formula & symmetry & case & functional & remark & result \\
\hline
wurtzite GaN & P63mc & Zn on Ga's site next to a vacancy of Ga, net spin 0 μB at charge 0 and 1 μB at charge -1, in a metastable form at charge -1 & DD-r2SCAN + one-dimensional multiphonon theory with HSE06 coupling & the same atoms are lower as another defect; other routes probably dominate; such values missed their lab check badly, and real capture can be far faster & direct multiphonon capture cross-section at 300 K (hole capture at charge -1) 1.3e-19 cm² \\
GaP & F-43m & primary knock-on phosphorus atom, PKA coordinated by 4 Ga, 144-atom supercell, 0 K, recoil direction [0.32 -0.48 1], 26° from the direction to a bonded neighbor, impact parameter 1.0 Å with the Ga atom 2.1 Å ahead, single trajectory, PKA energy 39.1 eV & HSE06 on r2SCAN geometries & not checked against measurements & energy stored in the relaxed damage 5.36 eV \\
gas-phase silylation reaction SiH$_2$I$_2$ + Si$_2$Cl$_6$ → SiHI$_2$SiCl$_3$ + SiHCl$_3$ & - & - & ωB97M-V//ωB97X-D3(BJ) & not checked against measurements & reaction enthalpy at 298 K -9.7 kJ/mol; Gibbs energy of reaction at 100 °C and 1 bar -12.3 kJ/mol; Gibbs energy of reaction at 200 °C and 1 bar -12.9 kJ/mol; Gibbs energy of reaction at 300 °C and 1 bar -13.4 kJ/mol; Gibbs energy of reaction at 400 °C and 1 bar -14.0 kJ/mol \\
diffusion of the interstitial H along the Σ5 (210)[001] symmetric tilt grain boundary in fluorite NiSi2 & - & - & RPBE & not checked against measurements & segregation energy from the same defect in bulk NiSi2 (negative if bound) -1.22 eV \\
single interstitial Sn atom in a-W$_{36}$Si$_{14}$N$_{50}$ & - & largest interstitial voids as initial sites, relaxed, arithmetic mean over sites & PBEsol on r2SCAN geometries & the same calculation in r2SCAN missed its lab check; a learned potential made the glass; an estimate, as the glass settled further at some sites; other atoms move most in some hops; some hops don't start from their lowest state; single hops understate the barrier to diffusion & solution energy at the easiest hop's saddle (against bulk Sn) 2.97 eV \\
polar orthorhombic (Pca21) HfO2 with Sc on 6.25% of the cation sites and compensating vacancies on 1.56% of the O sites & - & (001) film at 0% biaxial strain, one quasi-random Hf30Sc2O63 cell, lowest unconstrained path found for polarization reversal in 32 formula units & GGA-PBEsol & not checked against measurements; the path passes a structure below both polar states & switching barrier 30.2 meV per formula unit \\
TiN(100) (clean surface) & - & surface N atom (bonded to 5 Ti, and to W of the adsorbate; 0.1 Å below the adsorbate-free surface's top heavy atom) beside the adsorbed product of the step WF5* → WF4* + F* (earlier: WF6 dissociates at its bond to F), coverage = 0.86/nm2 & r2SCAN ΔSCF on r2SCAN+rVV10 geometries & its lab check passed, but had no case like this; the product may have lower forms & core-level N 1s binding energy (from the Fermi level, calibrated to one measured line) 397.58 eV; core-level N 1s binding-energy shift (relative to the substrate's own line) 0.36 eV; initial-state part of the N 1s shift (relative to the substrate's own line) 0.36 eV; final-state (screening) part of the N 1s shift (relative to the substrate's own line) 0.00 eV \\
Ti$_5$Si$_3$ & P6$_3$/mcm & C interstitial, p(CH$_4$) = p(H$_2$) = 1 bar, assuming no compound formation & PBEsol on rescaled r2SCAN geometries & not checked against measurements; beyond the dilute limit, so only a formal value & log10 of the solubility in C atoms per host atom (100 °C) 19.3; log10 of the solubility in C atoms per host atom (400 °C) 12.6; log10 of the solubility in C atoms per host atom (800 °C) 9.8 \\
CHC(C)CHCHC* → CHCCHCHC* + C* on Al-terminated Ni$_2$Al$_3$(10-11) & - & - & r2SCAN+rVV10//rev-vdW-DF2 & not checked against measurements & reaction energy (each species adsorbed separately) -0.92 eV \\
β-ZrF4(-111) & - & ligand transfer F* + SiCl3(CH3) → Cl* + SiFCl2(CH3), which hands Cl to a top Zr atom (originally bonded to 6 F), 1.80 nm² cell & RPBE//r2SCAN+rVV10 & not checked against measurements & adsorption energy before reaction (negative if bound) 0.49 eV; reaction energy (from the separated reactants to the separated products) -0.10 eV; reaction energy (from the separated reactants to the adsorbed products, before desorption) 0.26 eV; desorption energy of the gaseous product -0.36 eV \\
amorphous In-Ga-Zn oxide (In:Ga:Zn = 3:2:1) & - & O atom (bonded to 2 In and 1 Ga; 3.26 Å from the defect) at an O vacancy holding one H (charge +1; as H on metal; the missing O was bonded to 3 In; nearest metals In at 2.0 Å, In at 2.5 Å, In at 3.2 Å, In at 3.3 Å and Ga at 3.5 Å) & r²SCAN & such values missed their lab check; a learned potential made the glass; the sign means little, as η is near 1 & quadrupole coupling C_Q of ¹⁷O 5.11 MHz; field-gradient asymmetry η 0.94 \\
pristine W(100) & - & one impact of a neutral 25 eV He atom, normal incidence, impact parameters 1.63 Å to top-layer W and 1.06 Å to W at depth 1.5 Å, slab at 0 K, depth measured from the topmost host atom, positive inward & r2SCAN molecular dynamics & one trajectory, not a mean & kinetic energy of the slab (at 379.9 fs) 6.27 eV \\
Si–O bond cleavage by HF in the low-k organosilicate cluster model Si(CH$_3$)(OH)$_2$-OSiH$_3$ in aqueous solution & - & microsolvated by 6 extra waters, 1 mol/L etchant, associative route & LC-ωPBE-D3(BJ)/SMD//B3LYP-D4 & this method missed its lab check & Gibbs energy barrier at 25 °C (largest rise from the reactants or any minimum reached first) 65.2 kJ/mol; log10 of the Eyring rate per bond in s⁻¹ (25 °C, 1 mol/L of etchant) 1.4 \\
CH2 adsorbed on Ru(0001) precovered with 3.1 Me-amd per nm² & - & 1.59 nm² cell, Me-amd: N,N'-dimethylacetamidinate & RPBE//rev-vdW-DF2 & the same calculation in rev-vdW-DF2 missed its lab check on clean surfaces; the clean surface's cell may differ in width & change in adsorption energy from the clean surface (positive if weaker) 0.32 eV \\
beta-Ga2O3 & C2/m & Pd on Ga's site, octahedral Ga site, charge +1, no free-carrier scattering, 1e20 defects/cm³, averaged over directions & PBEsol (partly with r2SCAN force constants) + T-matrix and Boltzmann transport & the same calculation in r2SCAN missed its lab check on dopants that give free carriers; the defect's scattering is probably a little low & lattice thermal conductivity at 200 K 26.0 W/(m K); lattice thermal conductivity at 400 K 11.7 W/(m K); lattice thermal conductivity at 600 K 7.63 W/(m K) \\
amorphous multicomponent oxide with In, Ga and Zn cations in a mole ratio of 3:1:1 & - & In atom (neighbours O at 1.99, 2.06, 2.18, 2.29 and 2.61 Å; nearest metal In at 3.16 Å; 2.46 Å from the defect) at an O vacancy (charge +2; the missing O was bonded to 3 In; nearest metals In at 2.2 Å, In at 2.5 Å, In at 3.1 Å, Ga at 3.5 Å and In at 3.5 Å) & HSE06 ΔSCF on r2SCAN geometries & not checked against measurements; a learned potential made the glass; without the cell's charged background, about 0.2 eV higher per unit of positive charge & core-level In 3d binding-energy shift (relative to its element's mean in the defect-free film) 0.88 eV \\